Calculated properties

Crystal; Space group; Case; Functional; Remark; Result
TaCo3; I4/mmm; Nb substituting for Ta, 1 in 8; DFT-r2SCAN; -; "density of states within about 0.4 eV of the Fermi energy 0.870 states/eV per atom; spin polarization near the Fermi level -64.66 %; net spin magnetic moment per cell 23.16 μ_B; maximum spin magnetic moment on a single atom 1.265 μ_B"
InSiTe3; P-31m; Mo substituting for Te, 1 in 18; EV93; doubtful: the moment doesn't fit the electron count, so bands are partly filled on this k-mesh; "net spin magnetic moment per cell 2.255 μ_B; maximum spin magnetic moment on a single atom 1.721 μ_B"
Ca4Ba3; I4/mmm; -; PET-MAD-S 1.6 (machine-learned potential); doubtful: it relaxed to a cell whose proportions differ from the given one's by over 8%; "elastic modulus C44 13.38 GPa; isotropic Poisson ratio (VRH) 0.292"
AgAu2Y3Cd2Mg; Amm2; -; rMS-RPBEl; -; "density of states within about 0.4 eV of the Fermi energy 0.667 states/eV per atom; Mg3Y3Au2Ag–Cd3Y3Au2Ag mixing energy (P-62m endmembers as reference) -11.30 meV atom⁻¹"
TiRbKBrCl5; Imm2; -; DFT-PBEsol; doubtful; CBM effective mass 2.07 m0
CrHfSi; Pnma; Y substitutional on Hf, 1 in 8; MS1; -; density of states within about 0.4 eV of the Fermi energy 0.449 states/eV per atom
SrPd2Si2; -; (100) film, about 8 Å thick, with Cu for the outermost Pd; TM; -; density of states within about 0.2 eV of the Fermi energy 0.587 states/eV per atom
HfCoZn; P21/m; -; DFT-r2SCAN; -; average volume per atom 14.8 Å3/atom
Ni3CaSi2; P6/mmm; -; rMS-RPBEl; -; density of states within about 0.4 eV of the Fermi energy 0.538 states/eV per atom
CrB-type YGe(110) surface; -; 15.8 Å film; PET-OMat-S (machine-learned potential); -; surface energy per unit area 1.30 J/m^2
MoCs2O2S2(001) surface; C2/c; 13.1 Å film; DFT-r2SCAN; -; surface energy per unit area 0.14 J/m^2
AuBa2Se(100) surface; Pmmn; 9.1 Å film; DFT-HSE06; doubtful: it includes the strain energy of another functional's geometry; surface energy per unit area 0.49 J/m^2
Ni2Ru2CoRh; Cm; -; HSEsol; doubtful: it includes the strain energy of another functional's geometry; RhCo3Ni2–RhRu3Ni2 mixing energy (Amm2 endmembers as reference) -53.87 meV atom⁻¹
CrTl2AgCl6(010) surface; C2/m; 13.8 Å film; DFT-r2SCAN; -; VBM depth below vacuum 6.87 eV
MoV3Ta2; R-3m; neutral N in an interstitial position, 24-atom cell, from the pure elements; AM05; doubtful: it includes the strain energy of another functional's geometry; energy of formation -1.30 eV
CaAsP; Pm; -; HISS; -; average volume per atom 21.8 Å3/atom